Calculated properties

Q: What does r²SCAN with the coupling to phonons give for Sr$_{3}$Au$_{4}$Ge$_{4}$ [Immm]?
A: The Sommerfeld coefficient γ in r2SCAN is 18.65 mJ/(mol K²).